First-principles data

DFT (PBEsol) gives ordered Mg0.75Zn0.25O (space group Pm) a mean Zn–neighbor distance (4 nearest neighbors) of 1.988 Å and a mean Mg–neighbor distance (4 nearest neighbors) of 1.973 Å.